| Compound | Symmetry | Case | Functional | Remark | Surface energy [J/m2] |
|---|---|---|---|---|---|
| Ga3AsS3 (01-12) | R3m | - | r2SCAN+rVV10 | may be polar | 0.79 |
| Ni5Be4Si2 (0001) | P-3m1 | spin polarization neglected | r²SCAN | - | 1.83 |